With rev-vdW-DF2, we obtain for Ga2O7Si2 [C2/m] a volume of 10.6 A^3/atom.

With PET-OMat-S+D3(BJ) (machine-learned potential), we obtain for Ca3SSe2 [P-3m1] a volume of 24.4 A^3/atom.

With r²SCAN+D3(BJ), we obtain for AgInGeSe4 [I-4] (+0.5% uniaxial strain along [001]) a volume of 26.0 A^3/atom.

Calculations on ordered InBr0.6I0.4 [C2/m] with PET-OMAD-S (machine-learned potential) yield a volume of 36.0 A^3/atom.